Computed values

| Compound | Space group | System | Method | Calculated band gap [eV] |
|---|---|---|---|---|
| Ga₂AlBP₄ | P-42m | - | PBEsol | 1.04 |
| NaLiCo₂O₄ | R-3m | (1+1) SL | HSE06 | 4.15 |